Simulation summary

compound & space group & system & functional & remark & result \\
\hline
orthorhombic Mn5CoSi6 (manganese cobalt silicide) & Immm, #71 & - & PBEsol+DMFT & not the ground state & maximum long-time d-shell magnetic moment in the paramagnetic phase 1.184 Bohr magnetons; max. d-shell μ_inst 2.169 Bohr magnetons; QP mass enhancement 2.611 \\
cubic yttrium ruthenate (Y2Ru2O7) & Fd-3m, #227 & - & PBEsol+DMFT & - & maximum long-time d-shell magnetic moment in the paramagnetic phase 1.681 Bohr magnetons; max. d-shell μ_inst 2.079 Bohr magnetons \\
rhombohedral Mg2Fe3Ge (magnesium iron germanide) & R-3m, #166 & - & PBEsol+DMFT & - & maximum long-time d-shell magnetic moment in the paramagnetic phase 1.435 Bohr magnetons; max. d-shell μ_inst 2.133 Bohr magnetons; QP mass enhancement 3.555 \\
orthorhombic CaNi2O3 (calcium nickel oxide) & Pmmn, #59 & cell parameters taken from CaCu2O3 & PBEsol+DMFT & - & maximum long-time d-shell magnetic moment in the paramagnetic phase 1.836 Bohr magnetons; max. d-shell μ_inst 1.884 Bohr magnetons \\